Within PBEsol on rescaled r²SCAN geometries (VASP), substitutional As on the Si site at the (5,3) triple Shockley stacking fault on the (0001) plane in SiC [P63mc, #186] (4H, Zhdanov sequence running toward the Si face, q = +1, with respect to the same defect at the bulk cubic site on the polar fault's low-energy side) (remark: not checked against measurements; uncertain by about 0.01 eV from the potential step across the fault) is found to have a relative energy of the site in a cubic-stacked layer 0.9 Å from the fault centre towards the anion-terminated face of 0.152 eV, a relative energy of the site with local hexagonal stacking 1.6 Å from the fault midplane on the cation-face side of 0.193 eV and a relative energy of the site in a cubic-stacked layer 3.5 Å from the fault centre towards the anion-terminated face of 0.085 eV. Within PBEsol ΔSCF on r²SCAN+rVV10 geometries, a surface Ir atom (bonded to 9 Ir, and to S of the adsorbate; 1.2 Å below the adsorbate-free surface's top heavy atom) beside intact adsorbed COS on Ir(111), with a quarter layer of O in fcc hollows (2×2) (coverage 0.98 per nm²) (remark: its lab check passed, but had no case like this; at best metastable, as a reacted form is lower) is found to have an Ir 4f7/2 core-level binding energy relative to E_F (calibrated against one experimental peak) of 60.49 eV and a binding energy offset of the iridium 4f7/2 photoemission peak from the substrate's own peak of -0.32 eV. Within r²SCAN+rVV10, the reaction [C6H4N3]* + MoCl5 → Cl* + [C6H4N3]MoCl4 at a full inhibitor layer of benzotriazole (bound by benzotriazole + OH* → C6H4N3* + H2O; 2.1 per nm²), less one molecule per cell, on amorphous SiO2 with 4.1×10¹⁴ OH/cm² (1.45 nm² supercell) (remark: not checked against measurements; from a constrained structure, not a true saddle; one patch of a glass that a learned potential made; the reference layer relaxed to a lower form; the slab has a lower form) is found to have a ΔE_TS (vs. separated reactants) of 0.92 eV and an activation energy from the adsorbed state of 1.91 eV. polar Pca2₁ orthorhombic HfO2 (epitaxially strained to the (111) plane of the polar phase at -3% biaxial strain, in its own lowest-energy orientation) was studied in DFT-LDA (remark: not checked against measurements), where its ΔE vs. polar Pca21 film equals -0.8 meV per formula unit.